Calculated properties

When half-Heusler ScPdBi [F-43m] is calculated with the RPA on a second structure type (on r²SCAN's orbitals), the RPA relative energy of the ZrBeSi-type structure is 259 meV per atom and the abs(ΔE_RPA) vs. the ZrBeSi-type phase is 259 meV per atom.
We ran r2SCAN on Ni5B3 [#140] and found that its total magnetic moment per atom is 0.00 μB per atom.
When Nb5N4 [#157] is calculated with r²SCAN+rVV10, the average volume per atom is 11.7 Å^3/atom.
When VOF [#31] is calculated with r²SCAN+U, the crystal density is 4.33 g/cc and the formation energy with respect to competing phases is -30 meV per atom. In the lab, VOF (rutile, P42/mnm) shows a density of 4.41 g/cm³ (X-ray density, X-ray cell).